Calculated properties

Ti3Co3Ge2Si (P-62m) / SCAN / net magnetization 0.16 μB per atom
In3Ni3Sb2 (Pmm2, orthorhombic), in the Ag3In3Sb2 lattice / DFT-PBEsol / density of electronic states g(E) within roughly 0.2 eV on either side of the Fermi level 0.825 states/eV per atom
AlScN2 (I41/amd, tetragonal), +0.8% biaxial strain parallel to (001) / DFT-PBEsol / computed minimum direct band gap 0.942 eV
Mg2H2GeO5 (Imm2), on the lattice of Mg2H2SiO5 / PBE0@PBE / computed minimum direct band gap 6.721 eV